Compound & Space group & Theory & Hole eff. mass (directional harmonic avg.) [m₀] & G_Hill [GPa] & E_Hill [GPa] & Elastic stiffness coefficient c11 [GPa] & Elastic stiffness coefficient c12 [GPa] \\
\hline
tetragonal AlNbO₄ (aluminium niobate) & I4₁md, tetragonal & DFT-PBEsol & 1.779 & 109.3 & 281.2 & 422.7 & 47.82 \\